First-principles data

Task: estimate the r2SCAN result for the (001) surface of palladium nickel sulfide PdNi₄S₈ (F4̄3m, no. 216) (4.7 Å film).
Answer: mean nearest-neighbor separation 2.205 angstrom, vertical distance between the film's topmost and bottommost nuclei 2.770 angstrom and shortest nearest-neighbor distance 2.200 angstrom